First-principles data

cubic LaGa₃ in Pm3̄m by MACE-MPA-0 (machine-learned potential) → longitudinal wave velocity of the polycrystalline aggregate 4.093 km/s, isotropic aggregate VS 2.462 km/s, θD^el 287.9 K
cubic ScSe in Fm3̄m, keeping the YSe lattice by PET-OMat-S (machine-learned potential) → longitudinal wave velocity of the polycrystalline aggregate 3.868 km/s, isotropic aggregate VS 2.104 km/s, θD^el 242.3 K
Al4PAs2Sb in Pmm2 by DFT-PBE → longitudinal wave velocity of the polycrystalline aggregate 5.745 km/s, isotropic aggregate VS 3.297 km/s, θD^el 376.5 K
cubic YPtSn in F4̄3m by PET-OMat-S (machine-learned potential) → longitudinal wave velocity of the polycrystalline aggregate 3.383 km/s, isotropic aggregate VS 1.286 km/s, θD^el 149.4 K
orthorhombic NbMo in Cmmm by DFT-PBEsol → longitudinal wave velocity of the polycrystalline aggregate 5.941 km/s, isotropic aggregate VS 2.902 km/s, θD^el 383.0 K; vs observed: Nb0.5Mo0.5 (alloy, bcc, Im-3m): Debye temperature 380 K (calorimetric)
cubic Zr₄CN₃ in Pm3̄m, under an applied pressure of 7.5 GPa by PET-OMat-S (machine-learned potential) → longitudinal wave velocity of the polycrystalline aggregate 8.120 km/s, isotropic aggregate VS 4.679 km/s, θD^el 675.9 K
cubic SrZrO₃ in Pm3̄m, under an applied pressure of 5 GPa by PET-MAD-S 1.6 (machine-learned potential) → longitudinal wave velocity of the polycrystalline aggregate 7.607 km/s, isotropic aggregate VS 4.302 km/s, θD^el 593.7 K
Mg4SnSiO8 in F-43m by MACE-MPA-0 (machine-learned potential) → longitudinal wave velocity of the polycrystalline aggregate 8.061 km/s, isotropic aggregate VS 4.445 km/s, θD^el 667.0 K